At the r²SCAN+SOC level, cubic CuLaO$_{3}$ (space group Pm$\bar{3}$m) (under 16 GPa pressure) shows a N(E) within ~0.2 eV of E$_{F}$ of 0.203 states/eV per atom. According to WC, Cd3SbCl3 (space group Pm-3m) has a N(E) within ~0.2 eV of E$_{F}$ of 0.115 states/eV per atom. According to PBEsol+SOC, trigonal Fe$_{2}$In$_{3}$ (space group P$\bar{3}$m1) has a N(E) within ~0.2 eV of E$_{F}$ of 0.580 states/eV per atom, a largest local spin magnetic moment μ$_{spin}$ of 2.217 μB and a largest magnitude of the atomic orbital moment μ$_{L}$ of 0.098 μB. According to r²SCAN+SOC, rhombohedral MoNb$_{2}$V$_{3}$ (space group R$\bar{3}$m) ((0001)-plane biaxial strain: -3%, cell clamped out of plane) (remark: doubtful: the average over energy may be far from the value at the Fermi level itself, and can even change the other way) has a N(E) within ~0.2 eV of E$_{F}$ of 0.648 states/eV per atom. According to PBEsol, monoclinic CuZr (space group Cm) has a N(E) within ~0.2 eV of E$_{F}$ of 1.004 states/eV per atom. According to BEEF-vdW, WIr3Co2 (space group C2/m) has a N(E) within ~0.2 eV of E$_{F}$ of 1.114 states/eV per atom, a spin polarization around the Fermi energy of -26.36 % and a largest local spin magnetic moment μ$_{spin}$ of 1.240 μB. At the PBEsol level, orthorhombic As$_{2}$Bi$_{3}$Ga$_{3}$In$_{2}$ (space group Imm2) (same cell size and shape as In$_{2}$Ga$_{3}$As$_{2}$Sb$_{3}$) shows a N(E) within ~0.2 eV of E$_{F}$ of 0.092 states/eV per atom. According to optB86b-vdW, monoclinic BiCuPSr$_{2}$ (space group P2$_{1}$/m) has a N(E) within ~0.2 eV of E$_{F}$ of 0.618 states/eV per atom. At the rSCAN level, cubic AsCoPt (space group F$\bar{4}$3m) shows a N(E) within ~0.2 eV of E$_{F}$ of 0.566 states/eV per atom, a ⟨v$_{F}$⟩ of 5.817 10⁵ m/s, a spin polarization around the Fermi energy of 8.33 % and a largest local spin magnetic moment μ$_{spin}$ of 1.142 μB. At the SOGGA11 level, tetragonal F$_{5}$OTl$_{2}$W (space group I4mm) (remark: doubtful: the average over energy may be far from the value at the Fermi level itself, and can even change the other way) shows a N(E) within ~0.2 eV of E$_{F}$ of 0.618 states/eV per atom. According to vdW-DF-cx, rhombohedral CaIrLa$_{2}$O$_{6}$ (space group R$\bar{3}$) has a N(E) within ~0.2 eV of E$_{F}$ of 0.517 states/eV per atom, a spin polarization around the Fermi energy of -79.42 % and a largest local spin magnetic moment μ$_{spin}$ of 0.575 μB. According to LAK, Ta7Mo (space group R-3m) (+3.6% uniaxial strain along [1-100]) has a N(E) within ~0.2 eV of E$_{F}$ of 1.106 states/eV per atom. At the BEEF-vdW level, BiLuLa$_{3}$Sb$_{3}$ (space group Amm2) (biaxially strained by +1.5% in the (001) plane) shows a N(E) within ~0.2 eV of E$_{F}$ of 0.118 states/eV per atom. At the LDA level, tetragonal NiTiZn$_{5}$ (space group P4/mmm) (biaxial ε$_{∥}$ = +2.4%, (001) plane) shows a N(E) within ~0.2 eV of E$_{F}$ of 0.407 states/eV per atom. According to mBEEF, monoclinic PPd$_{3}$Pt (space group C2/m) ((001)-plane biaxial strain: +2%, cell clamped out of plane) has a N(E) within ~0.2 eV of E$_{F}$ of 0.415 states/eV per atom, an energy relative to the unstrained structure of 15.29 meV/atom and a mean biaxial stress (tension positive) of 7.362 GPa. At the optPBE-vdW level, Nb2VS4Te2 (space group P3m1) shows a N(E) within ~0.2 eV of E$_{F}$ of 0.906 states/eV per atom, a spin polarization around the Fermi energy of -0.96 % and a largest local spin magnetic moment μ$_{spin}$ of 0.835 μB. At the r²SCAN+rVV10 level, tetragonal Al$_{5}$Cu$_{3}$Ru (space group I$\bar{4}$m2) (+2.4% uniaxial deformation along [100]) shows a N(E) within ~0.2 eV of E$_{F}$ of 0.462 states/eV per atom. According to r2SCAN, Ga$_{3}$AlPBi$_{3}$ (space group Pmm2) has a N(E) within ~0.2 eV of E$_{F}$ of 0.038 states/eV per atom. At the mBEEF level, CdTaNi2 (space group P4/mmm) shows a N(E) within ~0.2 eV of E$_{F}$ of 0.439 states/eV per atom and a ⟨v$_{F}$⟩ of 4.571 10⁵ m/s. According to r2SCAN, orthorhombic Co$_{2}$VY$_{2}$ (space group Immm) has a N(E) within ~0.2 eV of E$_{F}$ of 1.116 states/eV per atom. At the optB86b-vdW level, TiHf5NiPt (space group Pmm2) shows a N(E) within ~0.2 eV of E$_{F}$ of 1.196 states/eV per atom. According to rMS-RPBEl, rhombohedral SSeV (space group R$\bar{3}$m) (remark: doubtful: a missing or small moment may come from starting with too little spin, or none) has a N(E) within ~0.2 eV of E$_{F}$ of 0.786 states/eV per atom. At the r2SCAN level, orthorhombic Ca$_{4}$Ga$_{3}$Ge (space group Pmm2) (same cell size and shape as Sr$_{4}$Ga$_{3}$Ge) shows a N(E) within ~0.2 eV of E$_{F}$ of 0.561 states/eV per atom. At the PBEsol level, rhombohedral Sb$_{2}$SrZr (space group R$\bar{3}$m) shows a N(E) within ~0.2 eV of E$_{F}$ of 0.246 states/eV per atom and a ⟨v$_{F}$⟩ of 5.974 10⁵ m/s. At the PBEsol level, tetragonal AlMn$_{3}$Ta$_{2}$ (space group P4/mmm) shows a N(E) within ~0.2 eV of E$_{F}$ of 0.923 states/eV per atom, a spin polarization around the Fermi energy of -76.68 % and a largest local spin magnetic moment μ$_{spin}$ of 0.859 μB. According to r2SCAN, Ti2W7 (space group P-3m1) (+2.4% uniaxial strain along [1-100]) has a N(E) within ~0.2 eV of E$_{F}$ of 0.676 states/eV per atom, an energy relative to the unstrained structure of 5.394 meV/atom and a uniaxial stress (tension positive) of 4.785 GPa. According to r²SCAN+D3(BJ), monoclinic Nb$_{2}$PtTe$_{6}$ (space group C2/m) has a N(E) within ~0.2 eV of E$_{F}$ of 0.493 states/eV per atom. According to r2SCAN, rhombohedral C$_{3}$Ti$_{2}$V$_{2}$ (space group R3m) (under 6 GPa pressure) (remark: doubtful: the average over energy may be far from the value at the Fermi level itself, and can even change the other way) has a N(E) within ~0.2 eV of E$_{F}$ of 0.414 states/eV per atom. According to PBEsol+SOC, hexagonal FeGaSnZr$_{6}$ (space group P$\bar{6}$) has a N(E) within ~0.2 eV of E$_{F}$ of 1.144 states/eV per atom. According to HSE06, MgAg2Cd (space group P4/mmm) has a N(E) within ~0.2 eV of E$_{F}$ of 0.264 states/eV per atom. According to AM05, tetragonal CoPt$_{3}$V$_{4}$ (space group P4/mmm) has a N(E) within ~0.2 eV of E$_{F}$ of 1.412 states/eV per atom. According to HSE06, SnY$_{2}$C (space group P6$_{3}$/mmc) (uniaxially strained by -3.6% along [11-20]) has a N(E) within ~0.2 eV of E$_{F}$ of 0.309 states/eV per atom, an energy relative to the unstrained structure of 13.86 meV/atom and a uniaxial stress (tension positive) of -5.445 GPa.